| compound | symmetry | system | method | remark | result |
|---|---|---|---|---|---|
| Nb2TiMgO8 | C2 | - | vdW-DF2 | - | calculated widest gap in the density of states around EF 2.499 eV; calculated ε(lowest unoccupied) − ε(highest occupied) 2.499 eV |
| SnCdAs2 | P-4m2 | As-site Bi, 1 in 16 | r2SCAN | - | calculated ε(lowest unoccupied) − ε(highest occupied) 0.000 eV |
| Cu2SiTe3 | Imm2 | (100)-oriented surface, 4.2 Å film | HSE06 | - | ionization energy 5.2 eV |
| HfMoN | P4/nmm | - | MACE-MPA-0 (machine-learned potential) | without LO-TO splitting | top zone-centre optical mode 602 cm-1 |
| Al2Pt5Y | I4/mmm | (100)-oriented surface, 10.2 Å film | HISS | - | calculated E_gap 0.0 eV |
| Ga3ZnY4 | Pmm2 | Ga-site Li (site 3 of 3), 1 in 12 | MACE-MPA-0 (machine-learned potential) | - | substitutional energy 1.7 eV |
| Pb6S5Te | C2/m | - | sX-LDA | - | calculated E_gap 0.5 eV |
| AgRh2Sc3 | P4/mmm | neutral Sc vacancy (13-fold site), 24-atom cell | r2SCAN | - | average nearest-neighbor outward relaxation at the defect site -0.046 Å; largest displacement of a host atom 0.177 Å |
| Al7Cu2Y2Ca | R-3m | Al-site Ga (6-fold site), 1 in 28 | HISS | - | average DOS within approximately ±0.4 eV of the Fermi level 0.295 states/eV per atom |
| Ba2YO3F | P4/nmm | (100) surface, 8.7 Å film | HSE06 | - | electron affinity (EA) 0.8 eV |
| Ag7Pt5 | Pm | - | TM | - | average DOS within approximately ±0.4 eV of the Fermi level 0.488 states/eV per atom |
| Ga6InSb7 | P1 | - | PBEsol | - | calculated ε(lowest unoccupied) − ε(highest occupied) 0.000 eV |
| ZnIr3Y2 | R-3m | neutral O in an interstitial position, 24-atom cell | HSE06 | - | average DOS within approximately ±0.4 eV of the Fermi level 0.464 states/eV per atom |
| Ag2Pt | P-3m1 | (10-11)-oriented surface, 6.9 Å film | r2SCAN | - | mean nearest-neighbour distance 2.746 Å; z_max − z_min of the slab's atomic positions 6.130 Å; shortest interatomic distance 2.664 Å |
| Ba3Y2O6 | I4/mmm | - | r2SCAN | - | atomic volume 19 Å³ per atom |
| AlSiP3 | Pnma | (001)-oriented surface, 12.1 Å film | HSE06 | - | surface formation energy 0.7 J/m2 |
| MoTaSe4 | Cm | - | r2SCAN+D3(BJ) | - | mean interlayer distance 6.430 Å |
| Rh2BaP2 | I4/mmm | neutral Ba vacancy, 25-atom cell | r2SCAN | - | average DOS within approximately ±0.4 eV of the Fermi level 0.596 states/eV per atom |
| Co4MoNb | R-3m | neutral antisite Co on the Nb sublattice, 36-atom cell | r2SCAN | - | average DOS within approximately ±0.4 eV of the Fermi level 1.067 states/eV per atom; spin polarisation in the vicinity of the Fermi level -25.61 %; net spin magnetisation per cell 48 Bohr magnetons; largest single-site spin moment (m_max) 1.912 Bohr magnetons |
| Sc4C2F | R-3m | - | r2SCAN | - | ΔHf -1.3 eV/atom |
| AlAu6Pd2 | C2/m | (100)-oriented surface, 14.1 Å film | r2SCAN+SOC | doubtful: it includes the strain energy of another functional's geometry | surface formation energy 1.1 J/m2 |
| Ga2Se5 | C2/m | 2D sheet, 1 layer | r2SCAN+D4 | - | electron affinity (EA) 3.9 eV |
| ordered Ga0.75Al0.25As | Fmm2 | - | r2SCAN+rVV10 | - | atomic volume 23 Å³ per atom |
| CuAlSe2 | R3m | Cd substituting for Al, 1 in 7 | HSE06 | - | average DOS within approximately ±0.4 eV of the Fermi level 0.139 states/eV per atom |
| CsK4H5 | C2/m | - | GAM | - | calculated smallest valence-to-conduction band gap at the same k-point 3.018 eV |
| YbAl2 | Fd-3m | neutral O interstitial, 24-atom cell, Yb-rich | optB86b-vdW | doubtful: it includes the strain energy of another functional's geometry | defect formation enthalpy ΔHf -4.3 eV |
| Y4ScSiTe5 | C2/m | - | r2SCAN | - | calculated E_gap 0.0 eV |
| CoFe4Mn3 | Pmm2 | - | rev-vdW-DF2 | doubtful: it includes the strain energy of another functional's geometry | ΔHf 0.0 eV/atom |
| NiSi2P3 | Imm2 | (100) surface, 5.2 Å film | r2SCAN+rVV10 | - | calculated E_gap 0.0 eV |
| Ca5GaGe2 | I4/mcm | neutral Ge-on-Ga antisite, 32-atom cell, from the pure elements | vdW-DF-cx | doubtful: it includes the strain energy of another functional's geometry | defect formation enthalpy ΔHf -0.8 eV |
| ZnNi2Co | R-3m | (10-10)-oriented surface, 4.3 Å film | HSE06 | - | calculated E_gap 0.0 eV |
| SrBa4B3N6 | Im-3m | Ba-site K, 1 in 8 | OFR2 | - | average DOS within approximately ±0.4 eV of the Fermi level 0.366 states/eV per atom |